Computed values

1. gas-phase reaction SnMe3(NH2) → SnMe3 + NH2: CCSD(T)//PBE0-D3(BJ) (remark: not checked against measurements) bond dissociation enthalpy at 298 K 325.5 kJ/mol
2. reaction of the HF2⁻ anion with Zr(OH)2F–OZr(OH)3 (model compound for ZrO2) that cleaves the Zr–O linkage in water, 3 extra explicit H2O, [etchant] = 1 M, incoming ligand coordinates to the metal first: ωB97M-V/SMD//B3LYP-D4 (remark: this method missed its lab check; the change with temperature is unreliable; the metal has fewer neighbors than in many solids, so may react far more easily than its film; the metal may hold too few waters; ωB97M-V's barriers on metals are below measured ones; forms with a further bridge, which can be much lower, were left out) Gibbs energy barrier at 80 °C (largest rise from the reactants or any minimum reached first) 57.5 kJ/mol, log10 of the Eyring rate per bond in s⁻¹ (80 °C, 1 mol/L of etchant) 4.4
3. hafnon (hafnium silicate), nitrogen–vacancy defect pair (N_{O}–V_{O}), charge +2, spin 1/2, about Cs symmetry, nucleus: O with 1 Si at 1.63 Å and 2 Hf at 2.09 to 2.35 Å, 2.91 Å from the atom with the most spin, mean of 2 alike: r2SCAN on HSE06 geometries quadrupole coupling eQVzz/h of ¹⁷O -2.61 MHz, net spin on the atom (in its Voronoi cell) 0.016 electrons
4. bare monoclinic HfO2(001), etch step (*Cl)3(*O)(*OH)HfCl → the surface without it + HfCl4(g) (HfCl4 leaving; once the site has reacted with 4 HCl), 1.06 nm² cell: RPBE//r2SCAN+rVV10 (remark: not checked against measurements; it's only for a move to another site; the surface is metastable, as it has a lower form) reaction energy (to the adsorbed products, before desorption) -2.19 eV
5. gas-phase dissociation TeCl(OMe)⁻ → Te(OMe)⁻ + Cl: ωB97M-V//ωB97X-D3(BJ) (remark: not checked against measurements) dissociation energy at 0 K 2.82 eV
6. extra lithium atom in a borosilicate glass with four B to 15 Si atoms, charge q = +1, average of all cells: PBEsol on r2SCAN geometries (remark: not checked against measurements; the glass is a bond-switching model) barrier to migrate 10 Å from its lowest site 0.59 eV
7. gas-phase reaction [ZnMe(OiPr)]2 → 2 ZnMe(OiPr): r2SCAN-D4//PBE0-D3(BJ) (remark: not checked against measurements) dissociation enthalpy at 298 K 151.5 kJ/mol
8. beta-silicon nitride, vanadium atom occupying a silicon lattice site, overall spin moment 0 μB when the defect charge is +1, 1 μB when it is 0: r²SCAN (remark: such values missed their lab check) relaxation energy (charge +1, from the geometry of charge 0) 0.62 eV, Huang Rhys factor (charge +1, from the geometry of charge 0) 6.7, effective phonon energy (charge +1, along the +1/0 configuration coordinate) 81 meV, relaxation energy (charge 0, from the geometry of charge +1) 0.65 eV, Huang Rhys factor (charge 0, from the geometry of charge +1) 7.0, effective phonon energy (charge 0, along the +1/0 configuration coordinate) 83 meV